Simulation summary

Al5 Co1 Cu1 [Cm] (+1.2% [010] uniaxial strain) was studied in DFT-LDA, where its density of states within about 0.2 eV of the Fermi energy equals 0.354 states/eV per atom, its elastic strain energy equals 1.248 meV per atom and its axial stress under uniaxial loading (tensile positive) equals 2.423 GPa.
gallium bismuthide (GaBi) [F-43m] (in the unit cell of GaSb) was studied in DFT (PBEsol), where its avg. NN distance r<sub>NN</sub> equals 2.648 angstrom and its mean bond length between the Bi site and its 4 nearest neighbours equals 2.648 angstrom.